DFT results

crystal; case; theory; remark; result
amorphous HfO2 with 6.7 OH per nm²; "Cl atom (in Cl4Ta; bonded to Ta, and to Hf of the surface) of the adsorbed product of the step O-H* + TaCl5 → O-TaCl4* + HCl, coverage 0.84 per nm²"; r²SCAN+rVV10; "one small patch, and a learned potential made the glass; the product may have lower forms"; "chlorine–tantalum bond length 2.44 angstrom; length of the Cl-Hf bond to the substrate 2.81 angstrom; height relative to the topmost heavy atom of the surface before adsorption -0.5 angstrom"
clean (111) surface of aluminum; "Cl atom (in Cl4Ta; bonded to Ta; one of 2 alike) of the adsorbed product of the step TaCl5 → TaCl4* + Cl*, at a coverage of 0.91/nm²"; r²SCAN+rVV10; the product may have lower forms; "chlorine–tantalum bond length 2.34 angstrom; height relative to the topmost heavy atom of the surface before adsorption 3.1 angstrom"